Crystal & Symmetry & System & Functional & Result \\
\hline
CsRb$_2$AsO$_4$ & I$\bar{4}$2m, no. 121 & - & PBEsol & m$_e$* 0.41 m_0 \\
SnCd$_4$S$_3$Se$_2$ & C2/m, no. 12 & - & r2SCAN & average distance from the Sn site to its 6 nearest neighbors 2.883 Å \\
TaRu$_3$ & I4/mmm, no. 139 & on the lattice of TaAl3 & MACE-MPA-0 (machine-learned potential) & bulk modulus B$_0$ 216 GPa \\
ordered CaAuAs$_{0.5}$Sb$_{0.5}$ & P3m1, no. 156 & - & MACE-MPA-0 (machine-learned potential) & formation energy per atom -0.83 eV/atom \\
PbSnZn$_2$Te$_4$ & P3m1, no. 156 & - & HSE12 & calculated E$_{gap}$ 0.93 eV \\
Sr2AuAsO6 & C2/m & - & MACE-MPA-0 (machine-learned potential) & G$_H$ 36.06 GPa; Hill-averaged Young's modulus 95.98 GPa; Poisson's ratio ν$_H$ in the Hill approximation 0.331; polycrystalline longitudinal elastic wave velocity v$_l$ 4.681 km s⁻¹; S-wave velocity of the polycrystalline material 2.353 km s⁻¹; elastic Debye temperature θ$_D$ 327.1 K \\
AgCu & P2$_1$/m, no. 11 & +1.5% uniaxial strain along [001] & PBEsol & density of states within about 0.2 eV of the Fermi energy 0.302 states/eV per atom; E$_{strained}$ − E$_{unstrained}$ 0.876 meV atom⁻¹; uniaxial normal stress (compression negative) 1.352 GPa \\
WRu3 & Imm2 & -3% uniaxial strain along [001] & GAM & density of states within about 0.2 eV of the Fermi energy 0.841 states/eV per atom; average Fermi velocity 4.349 10⁵ m/s \\
ordered LaNiSn$_{0.5}$Si$_{0.5}$As & P4mm, no. 99 & -0.5% biaxial strain in the (001) plane & LDA & density of states within about 0.2 eV of the Fermi energy 0.606 states/eV per atom \\
Mo$_4$Ir$_2$PtAg & Pmm2, no. 25 & +0.75% biaxial strain in the (001) plane & SevenNet-0 (machine-learned potential) & average volume per atom 15.6 Å^3/atom \\
Ca$_2$N$_2$Br & C2/c, no. 15 & -1% biaxial strain in the (010) plane & r2SCAN & lattice parameter along the a axis 14.27 Å; length of lattice vector b 3.974 Å; length of lattice vector c 6.475 Å; density 3.487 g/cm^3; nearest-neighbor distance averaged over all atoms 2.026 Å; smallest first-neighbour distance of calcium 2.234 Å \\
Mo$_5$Ru$_3$Ni$_2$ & Cm, no. 8 & at 5 GPa & LDA & density of states within about 0.2 eV of the Fermi energy 0.942 states/eV per atom \\